We ran optB88-vdW//rev-vdW-DF2 on the reaction chain-C6* → CCCC* + C2* on Al/Sc-terminated Al3Sc(111) (chain-C6: a chain of bare carbon atoms) (remark: not checked against measurements; the surface itself rearranges) and found that its ΔE_r (each adsorbed species calculated separately) is -0.12 eV.
We ran r2SCAN meta-GGA on silicon at the coincidence-lattice interface between Mo(110) and bcc Ta(110) (most stable site, one solute atom per 0.63 nm², matched at 9:8 surface cells, rotated by 19.5°, Ta strained by 1.1% and 1.1%) (remark: an idealized interface, with no sites tried inside the Ta; an atom of the conductor has entered the other material) and found that its minimum Si-Mo distance from the solute is 2.53 Å, its minimum Si-Ta distance from the solute is 2.60 Å, its net Bader charge of the Si solute is -1.02 e and its Voronoi cell volume of the Si solute is 14.9 Å3.
We ran r2SCAN meta-GGA on an O atom (bonded to 4 In; 2.75 Å from the defect) at interstitial H (charge -1; as a hydroxyl; nearest metals Ga at 2.5 Å, In at 2.6 Å, In at 2.8 Å, In at 2.9 Å and In at 3.0 Å) in non-crystalline In-Ga oxide of metal composition In:Ga = 1:1 (remark: not checked against measurements; a learned potential made the glass; metals trap two of the electrons, and in HSE06 such forms are almost never as stable as charge +1; includes a lasting rearrangement of the glass; without the cell's charged background, about 0.2 eV higher per unit of positive charge; with the core hole its sign may differ) and found that its initial-state contribution to the O 1s binding energy shift from the average over O atoms in the defect-free film is -0.09 eV and its initial-state ΔBE(O 1s) vs. the same atom without the defect is -0.11 eV.
We ran optB88-vdW//rev-vdW-DF2 on SiFI3* → SiFI2* + I* on the Si-terminated TaSi2(10-12) surface (remark: not checked against measurements; the surface itself rearranges) and found that its ΔE_r (each adsorbed species calculated separately) is -1.51 eV.
We ran transition-state theory on optB88-vdW//r²SCAN+rVV10 on the reaction O-H* + Ru(dmpd)2 → O-Ru(dmpd)* + Hdmpd (Ru(dmpd)2 = bis(2,4-dimethylpentadienyl)ruthenium) on hydroxylated m-ZrO2(-111) slab carrying 4.5 bridging OH per nm² (1.33 nm² cell, gas at 10 Pa) (remark: r2SCAN+rVV10 missed its lab check on sticking probabilities) and found that its Arrhenius activation energy of the reaction from the adsorbed state at 250 °C is 1.21 eV, its decadic logarithm of the rate coefficient in s⁻¹ for reaction out of the adsorbed state at 250 °C is 0.6, its log10 k_r (reverse reaction, k_r in s⁻¹) at 250 °C is 6.2 and its log10 of the fraction of impinging molecules that react at 250 °C is -6.9.
We ran transition-state theory with Eckart tunneling on ωB97M-V//ωB97X-D3(BJ) on the gas-phase reaction HCl + cyclo[CH2SiH2CH2SiH2] → CH3SiH2CH2SiH2Cl (second reactant: a molecular model of a carbosilane ring of two Si; surface modeled: a low-k organosilicate) (remark: not checked against measurements) and found that its log₁₀[k_∞(100 °C)/(cm³ molec⁻¹ s⁻¹)] is -28.7, its log₁₀[k_∞(200 °C)/(cm³ molec⁻¹ s⁻¹)] is -25.3, its log₁₀[k_∞(300 °C)/(cm³ molec⁻¹ s⁻¹)] is -23.0 and its log₁₀[k_∞(400 °C)/(cm³ molec⁻¹ s⁻¹)] is -21.4.
When the dissociation of adsorbed CNH2 into adsorbed CNH and H on the N/Ti-terminated TiN(100) surface is calculated with RPBE//rev-vdW-DF2 (remark: not checked against measurements), the ΔE_r (each adsorbed species calculated separately) is 0.28 eV.
When Ge (Fd-3m) with C on 3.12% of the Ge sites (1.4×10²¹ cm⁻³) (periodic array of neutral dopants, at the undoped r2SCAN lattice, no spin-orbit coupling, conduction band edge taken at L) is calculated with LAK on r²SCAN geometries (remark: the same calculation in HSE06 missed its lab check; other states lie between the host-like edges), the calculated doping-induced band gap change between the host-like band edges is -0.132 eV.